Calculated properties

## zinc blende gallium arsenide (F-43m), nickel on the gallium site, neutral, 3 unpaired electrons
PBEsol results
remark: from a small supercell, whose images affect the defect strongly; sensitive to a small gap between the defect's levels
Ni–As bond-stretching stiffness for each of the 4 As atoms closest to Ni: 5.6 eV/Å²